Simulation summary

1. Sc2MnCuGe4 (space group Amm2, #38): PBEsol+DMFT largest paramagnetic-state d-shell local moment at long times 1.142 μB, largest instantaneous d-shell moment m_inst 2.202 μB, mass enhancement factor 1.749
2. Ta2MoPd9 (space group P4/mmm, #123), +2.4% biaxial strain in the (001) plane: PBEsol+DMFT largest paramagnetic-state d-shell local moment at long times 3.190 μB, largest instantaneous d-shell moment m_inst 3.455 μB
3. TiCr2RuC2 (space group P6_3/mmc, #194): PBEsol+DMFT largest paramagnetic-state d-shell local moment at long times 0.352 μB, largest instantaneous d-shell moment m_inst 1.934 μB, mass enhancement factor 1.304
4. Ca2CoNi3 (space group C2/m, #12), on the lattice of Ca2CoPt3: PBEsol+DMFT largest paramagnetic-state d-shell local moment at long times 1.115 μB, largest instantaneous d-shell moment m_inst 1.627 μB, mass enhancement factor 2.585
5. TiNb3SSe7 (space group Pm, #6): PBEsol+DMFT largest paramagnetic-state d-shell local moment at long times 0.316 μB, largest instantaneous d-shell moment m_inst 1.709 μB, mass enhancement factor 1.202
6. Ti9Cd3CN2 (space group P-3m1, #164): PBEsol+DMFT largest paramagnetic-state d-shell local moment at long times 0.237 μB, largest instantaneous d-shell moment m_inst 1.645 μB, mass enhancement factor 1.326
7. La2PdCuO6 (space group R-3, #148), +2% biaxial strain in the (0001) plane: PBEsol+DMFT largest paramagnetic-state d-shell local moment at long times 0.818 μB, largest instantaneous d-shell moment m_inst 1.120 μB
8. Ru5NiSi6 (space group C2/m): PBEsol+DMFT largest paramagnetic-state d-shell local moment at long times 0.132 μB, largest instantaneous d-shell moment m_inst 1.405 μB, mass enhancement factor 1.150
9. Co3Al2 (space group P4/mmm, #123): PBEsol+DMFT largest paramagnetic-state d-shell local moment at long times 1.516 μB, largest instantaneous d-shell moment m_inst 1.840 μB, mass enhancement factor 2.793
10. TaCo3 (space group R-3m, #166): PBEsol+DMFT largest paramagnetic-state d-shell local moment at long times 0.248 μB, largest instantaneous d-shell moment m_inst 1.446 μB, mass enhancement factor 1.504
11. NiCo6Ge (space group P-6m2, #187), -1.5% biaxial strain in the (0001) plane: PBEsol+DMFT largest paramagnetic-state d-shell local moment at long times 0.597 μB, largest instantaneous d-shell moment m_inst 1.532 μB, mass enhancement factor 1.975
12. SrFeCr2O8 (space group P-3m1, #164), +2% uniaxial strain along [11-20]: PBEsol+DMFT largest paramagnetic-state d-shell local moment at long times 4.581 μB, largest instantaneous d-shell moment m_inst 4.630 μB
13. HfMoVTe6 (space group P3m1, #156): PBEsol+DMFT largest paramagnetic-state d-shell local moment at long times 1.358 μB, largest instantaneous d-shell moment m_inst 2.268 μB, mass enhancement factor 1.833
14. BaLaNiSbO6 (space group Cm), at 8 GPa: PBEsol+DMFT largest paramagnetic-state d-shell local moment at long times 1.851 μB, largest instantaneous d-shell moment m_inst 1.894 μB
15. FeCo3Si2 (space group C2/m, #12): PBEsol+DMFT largest paramagnetic-state d-shell local moment at long times 2.185 μB, largest instantaneous d-shell moment m_inst 2.481 μB
16. Sc2ZrTiCo4 (space group P4/mmm, #123), +1.2% biaxial strain in the (100) plane: PBEsol+DMFT largest paramagnetic-state d-shell local moment at long times 0.420 μB, largest instantaneous d-shell moment m_inst 1.625 μB, mass enhancement factor 1.698
17. CrCo4Ga3 (space group P4/mmm, #123): PBEsol+DMFT largest paramagnetic-state d-shell local moment at long times 1.847 μB, largest instantaneous d-shell moment m_inst 2.624 μB
18. Hf3Ta2Co2 (space group C2/m), at 8 GPa: PBEsol+DMFT largest paramagnetic-state d-shell local moment at long times 0.117 μB, largest instantaneous d-shell moment m_inst 1.416 μB, mass enhancement factor 1.099
19. NbSe2Cl2, sheet, +1% uniaxial strain in its plane, at right angles to a shortest lattice vector: PBEsol+DMFT largest paramagnetic-state d-shell local moment at long times 0.037 μB, largest instantaneous d-shell moment m_inst 1.579 μB
20. Co2AuSn4 (space group R-3m, #166), at 10 GPa: PBEsol+DMFT largest paramagnetic-state d-shell local moment at long times 0.102 μB, largest instantaneous d-shell moment m_inst 1.310 μB, mass enhancement factor 1.226
21. Na3CrH6 (space group C2/m), -1% biaxial strain in the (001) plane: PBEsol+DMFT largest paramagnetic-state d-shell local moment at long times 3.282 μB, largest instantaneous d-shell moment m_inst 3.458 μB
22. MnAg3Zn4 (space group P4/mmm, #123): PBEsol+DMFT largest paramagnetic-state d-shell local moment at long times 2.813 μB, largest instantaneous d-shell moment m_inst 3.104 μB
23. NiCo2Ge2 (space group P4/mbm, #127): PBEsol+DMFT largest paramagnetic-state d-shell local moment at long times 0.153 μB, largest instantaneous d-shell moment m_inst 1.359 μB, mass enhancement factor 1.485
24. CoCuAl (space group I4mm): PBEsol+DMFT largest paramagnetic-state d-shell local moment at long times 0.194 μB, largest instantaneous d-shell moment m_inst 1.370 μB, mass enhancement factor 1.376
25. VMn3Se6 (space group R-3), -1.6% biaxial strain in the (0001) plane: PBEsol+DMFT largest paramagnetic-state d-shell local moment at long times 3.999 μB, largest instantaneous d-shell moment m_inst 4.113 μB
26. Ru3As (space group Pm-3n, #223): PBEsol+DMFT largest paramagnetic-state d-shell local moment at long times 0.282 μB, largest instantaneous d-shell moment m_inst 1.600 μB, mass enhancement factor 1.298
27. NbCoNiAl (space group F-43m, #216), -1.5% biaxial strain in the (001) plane, other dimensions held: PBEsol+DMFT largest paramagnetic-state d-shell local moment at long times 0.399 μB, largest instantaneous d-shell moment m_inst 1.712 μB, mass enhancement factor 1.481
28. TiAl3-type VPt3, -0.75% biaxial strain in the (100) plane: PBEsol+DMFT largest paramagnetic-state d-shell local moment at long times 0.641 μB, largest instantaneous d-shell moment m_inst 1.968 μB, mass enhancement factor 1.376
29. YNiS3 (space group Pnma, #62): PBEsol+DMFT largest paramagnetic-state d-shell local moment at long times 0.163 μB, largest instantaneous d-shell moment m_inst 1.088 μB, mass enhancement factor 1.242
30. HfZr3Co4Ni4In4 (space group P-43m, #215): PBEsol+DMFT largest paramagnetic-state d-shell local moment at long times 0.729 μB, largest instantaneous d-shell moment m_inst 1.526 μB, mass enhancement factor 2.058
31. MoPt2Te6 (space group C2/m): PBEsol+DMFT largest paramagnetic-state d-shell local moment at long times 2.398 μB, largest instantaneous d-shell moment m_inst 2.793 μB
32. Cu2MnTiS4 (space group Fmm2, #42): PBEsol+DMFT largest paramagnetic-state d-shell local moment at long times 4.653 μB, largest instantaneous d-shell moment m_inst 4.692 μB